Calculated properties

| formula | system | theory | remark | result |
|---|---|---|---|---|
| gaseous Mn(CO)4 | name: tetracarbonylmanganese | G0W0@ωB97X-D3(BJ)//ωB97X-D3(BJ) | not checked against measurements; a ground state's spin is unsure | binding energy of occupied level 13, counted from the highest, with levels of like energy grouped 19.4 eV; binding energy of occupied level 14, counted from the highest, with levels of like energy grouped 34.8 eV |
| gaseous Ir(hfac)(CO) | name: carbonyl(hexafluoroacetylacetonato)iridium | G0W0@ωB97X-D3(BJ)//ωB97X-D3(BJ) | not checked against measurements | binding energy of occupied level 13, counted from the highest, with levels of like energy grouped 16.0 eV; binding energy of occupied level 14, counted from the highest, with levels of like energy grouped 16.1 eV; binding energy of occupied level 15, counted from the highest, with levels of like energy grouped 16.2 eV; binding energy of occupied level 16, counted from the highest, with levels of like energy grouped 16.4 eV; binding energy of occupied level 17, counted from the highest, with levels of like energy grouped 17.1 eV; binding energy of occupied level 18, counted from the highest, with levels of like energy grouped 17.1 eV |
| gaseous WO2H(OiPr) | name: hydrido(isopropoxo)dioxotungsten | G0W0@ωB97X-D3(BJ)//ωB97X-D3(BJ) | not checked against measurements | binding energy of occupied level 13, counted from the highest, with levels of like energy grouped 15.8 eV; binding energy of occupied level 14, counted from the highest, with levels of like energy grouped 16.6 eV; binding energy of occupied level 15, counted from the highest, with levels of like energy grouped 17.4 eV; binding energy of occupied level 16, counted from the highest, with levels of like energy grouped 20.4 eV; binding energy of occupied level 17, counted from the highest, with levels of like energy grouped 23.3 eV; binding energy of occupied level 18, counted from the highest, with levels of like energy grouped 25.4 eV |
| gaseous AlMe2(NMe3) | name: dimethyl(trimethylamine)aluminium | G0W0@ωB97X-D3(BJ)//ωB97X-D3(BJ) | not checked against measurements | binding energy of occupied level 13, counted from the highest, with levels of like energy grouped 16.9 eV; binding energy of occupied level 14, counted from the highest, with levels of like energy grouped 17.5 eV; binding energy of occupied level 15, counted from the highest, with levels of like energy grouped 20.9 eV; binding energy of occupied level 16, counted from the highest, with levels of like energy grouped 21.1 eV; binding energy of occupied level 17, counted from the highest, with levels of like energy grouped 23.9 eV; binding energy of occupied level 18, counted from the highest, with levels of like energy grouped 29.8 eV |